Calculated properties

C20H28N4NiO14 (P-1) by r2SCAN+rVV10 -> electron effective mass 13.00 m_0